First-principles data

YZr5N4 [C2/m], dilute Se solute by DFT (r2SCAN) => heat of solution of Se -0.99 eV, heat of solution of Se at saturation 2.78 eV, change of volume by one atom of Se 17.7 Å³
gamma-Nb4N3 [I4/mmm], Se as a dilute alloying solute by DFT (r2SCAN) => heat of solution of Se 1.24 eV, heat of solution of Se at saturation 2.68 eV, change of volume by one atom of Se 7.7 Å³